First-principles data

## ordered Ga₀.₅Al₀.₅Sb (Cm), (001) biaxial strain, ε = -1%
DFT (PBE) results
maximum first-shell bond length around aluminum: 2.921 Å
strain along the (001) plane normal: 0.758 %

## AlB₇N₈ (Cm), (001) biaxial strain, ε = +1%
DFT (PBE) results
maximum first-shell bond length around aluminum: 1.822 Å
strain along the (001) plane normal: -0.300 %

## Pt4Ni2CuAgAl8 (Imm2)
DFT (PBE) results
maximum first-shell bond length around aluminum: 3.244 Å

## intermetallic AlCu (P2₁/m), (010) biaxial strain, ε = +2%
DFT (PBEsol) results
maximum first-shell bond length around aluminum: 2.977 Å
strain along the (010) plane normal: -1.716 %

## AlB2N3 (Cmc21), at 8 GPa
r2SCAN meta-GGA results
maximum first-shell bond length around aluminum: 1.844 Å
relative volume variation: -2.570 %

## GaAlAsBi (I212121), -2% biaxial strain in the (001) plane
r2SCAN meta-GGA results
maximum first-shell bond length around aluminum: 2.707 Å
strain along the (001) plane normal: 1.876 %

## Al₂In₂BiAs₂Sb (Pmm2), ε_[010] = -1%, uniaxial
DFT (PBE) results
maximum first-shell bond length around aluminum: 2.740 Å
strain averaged over the two transverse directions: 0.341 %

## Ga4AlAs3Sb2 (Cm), +0.8% biaxial strain in the (001) plane
DFT (PBE) results
maximum first-shell bond length around aluminum: 2.687 Å
strain along the (001) plane normal: -0.541 %

## intermetallic RhCuAl₄ (Cmmm), under 15 GPa pressure
r2SCAN meta-GGA results
maximum first-shell bond length around aluminum: 2.881 Å
relative volume variation: -9.726 %

## intermetallic Mo₁₂Pt₂AgAl (P2/m), (010) biaxial strain, ε = -1%
DFT (PBE) results
maximum first-shell bond length around aluminum: 2.800 Å
strain along the (010) plane normal: 0.631 %

## scandium molybdenum aluminum carbide Sc₂Mo₄Al₃C₃ (Cmcm)
DFT (PBE) results
maximum first-shell bond length around aluminum: 2.811 Å

## aluminum phosphate (P2₁), (010) biaxial strain, ε = -3%
DFT (PBE) results
maximum first-shell bond length around aluminum: 1.758 Å
strain along the (010) plane normal: 0.352 %